DFT (r2SCAN) gives Ti6Ir7Ga16 (space group Fm-3m, no. 225) an electrons per atom (filled shells, Ga 4p) of 2.2 and a band centre from the Fermi level (filled shells, Ga 4p) of -3.99 eV.
DFT (r2SCAN) gives Cu6Ag (space group I4/mmm) a theoretical band gap of 0.00 eV.